| crystal | symmetry | system | theory | result |
|---|---|---|---|---|
| CdCu2Se4Si | No. 31 | under uniaxial strain of +3% in the [010] direction | HSE06 | maximum distance from Se to its first-shell neighbors 2.684 Å; mean lateral strain ε_lat -0.859 % |
| Hf2S3Se3Ti | No. 1 | at 6 GPa | r2SCAN+D3(BJ) | maximum distance from Se to its first-shell neighbors 2.628 Å; relative volume variation -11.26 % |
| BiSSbSeTe | No. 8 | +1% isotropic strain within the (100) plane | r2SCAN+D3(BJ) | maximum distance from Se to its first-shell neighbors 3.178 Å; εzz (z normal to the (100) plane) -1.038 % |
| Se2Te | No. 12 | -3% isotropic strain within the (100) plane | rev-vdW-DF2 | maximum distance from Se to its first-shell neighbors 2.412 Å |
| ordered Mg0.5Zn0.5S0.75Se0.25 | No. 6 | under uniaxial strain of +0.8% in the [010] direction | r2SCAN | maximum distance from Se to its first-shell neighbors 2.557 Å; mean lateral strain ε_lat -0.252 % |
| Hf2S5SeTi | No. 8 | under uniaxial strain of +4.5% in the [100] direction | r2SCAN+D3(BJ) | maximum distance from Se to its first-shell neighbors 2.647 Å; mean lateral strain ε_lat -0.787 % |
| RbNbSe3 | Cmc21 | - | r2SCAN | maximum distance from Se to its first-shell neighbors 2.903 Å |
| ordered CuAlSe0.5S1.5 | No. 5 | under uniaxial strain of +2% in the [010] direction | HSE06 | maximum distance from Se to its first-shell neighbors 2.462 Å; mean lateral strain ε_lat -0.711 % |
| Ti2SSe3 | Pm | -3% uniaxial strain along [100] | rVV10 | maximum distance from Se to its first-shell neighbors 2.599 Å; mean lateral strain ε_lat 0.377 % |
| ordered Ca2SiSe3.5S0.5 | No. 6 | +0.8% isotropic strain within the (100) plane | r2SCAN | maximum distance from Se to its first-shell neighbors 2.287 Å; εzz (z normal to the (100) plane) -0.542 % |
| orthorhombic Cu2GeSe3 | - | -1% isotropic strain within the (010) plane | r2SCAN | maximum distance from Se to its first-shell neighbors 2.492 Å; εzz (z normal to the (010) plane) 0.755 % |
| SiSSe | Ima2 | +2% biaxial strain in the (010) plane | HSE06+D3 | maximum distance from Se to its first-shell neighbors 2.275 Å |
| Pb3Se2Sn3Te4 | No. 12 | +1.5% isotropic strain within the (010) plane | r2SCAN | maximum distance from Se to its first-shell neighbors 3.320 Å; εzz (z normal to the (010) plane) -0.741 % |
| BiGe2SbSe5 | No. 8 | under uniaxial strain of -0.5% in the [100] direction | r2SCAN | maximum distance from Se to its first-shell neighbors 3.470 Å |
| C3Ca3Se | No. 65 | under uniaxial strain of +1% in the [010] direction | HSE06 | maximum distance from Se to its first-shell neighbors 2.997 Å; mean lateral strain ε_lat -0.121 % |
| Ga5InSSe5 | No. 8 | at 4 GPa | r2SCAN+D3(BJ) | maximum distance from Se to its first-shell neighbors 2.601 Å; relative volume variation -9.204 % |
| MgS2Se4Zn5 | No. 8 | under uniaxial strain of -0.5% in the [001] direction | r2SCAN | maximum distance from Se to its first-shell neighbors 2.558 Å; mean lateral strain ε_lat 0.127 % |
| BaSeBr | Immm | -3% uniaxial strain along [010] | r2SCAN | maximum distance from Se to its first-shell neighbors 2.404 Å; mean lateral strain ε_lat 0.915 % |
| ordered AuAlSe1.5Te0.5 | No. 5 | at 4 GPa | r2SCAN | maximum distance from Se to its first-shell neighbors 2.500 Å; relative volume variation -9.833 % |
| Hg2SeTe2Zn | No. 44 | at 4.5 GPa | r2SCAN | maximum distance from Se to its first-shell neighbors 2.631 Å; relative volume variation -7.709 % |
| Ag2Ga2SeSTe2 | C2 | +0.5% biaxial strain in the (001) plane | HSE06 | maximum distance from Se to its first-shell neighbors 2.765 Å; εzz (z normal to the (001) plane) -0.552 % |
| InScSe3Zn | No. 63 | - | r2SCAN | maximum distance from Se to its first-shell neighbors 2.781 Å |
| HOSeY | No. 11 | -1.5% isotropic strain within the (001) plane | HSE06 | maximum distance from Se to its first-shell neighbors 2.953 Å; εzz (z normal to the (001) plane) 1.278 % |
| orthorhombic GeSe | - | under uniaxial strain of +1% in the [010] direction | r2SCAN+rVV10 | maximum distance from Se to its first-shell neighbors 2.570 Å; mean lateral strain ε_lat -0.456 % |
| ordered Mg0.5Cd0.5Se0.5S0.5 | No. 25 | -0.75% isotropic strain within the (001) plane | HSE06 | maximum distance from Se to its first-shell neighbors 2.801 Å; εzz (z normal to the (001) plane) 0.561 % |
| ordered Sn0.75Ge0.25Se | No. 6 | under uniaxial strain of -2.25% in the [010] direction | r2SCAN+rVV10 | maximum distance from Se to its first-shell neighbors 2.800 Å; mean lateral strain ε_lat 1.035 % |
| GaSSeTl | No. 12 | under uniaxial strain of -1.5% in the [100] direction | r2SCAN+rVV10 | maximum distance from Se to its first-shell neighbors 2.889 Å; mean lateral strain ε_lat 1.214 % |
| SeTe2 | No. 1 | -1% isotropic strain within the (001) plane | HSE06+D3 | maximum distance from Se to its first-shell neighbors 2.596 Å; εzz (z normal to the (001) plane) -0.146 % |
| HgSe | No. 62 | -2.25% isotropic strain within the (100) plane | r2SCAN+D3(BJ) | maximum distance from Se to its first-shell neighbors 2.625 Å; εzz (z normal to the (100) plane) 2.637 % |
| LiNaSe3Zr | No. 12 | +0.8% isotropic strain within the (001) plane | HSE06 | maximum distance from Se to its first-shell neighbors 2.972 Å; εzz (z normal to the (001) plane) -0.475 % |
| Mg3SSe2 | Immm | +1% biaxial strain in the (001) plane | r2SCAN | maximum distance from Se to its first-shell neighbors 2.757 Å; εzz (z normal to the (001) plane) -0.513 % |
| ordered Cd0.5Zn0.5S0.5Se0.5 | No. 25 | -1.2% isotropic strain within the (001) plane | r2SCAN | maximum distance from Se to its first-shell neighbors 2.624 Å; εzz (z normal to the (001) plane) 1.535 % |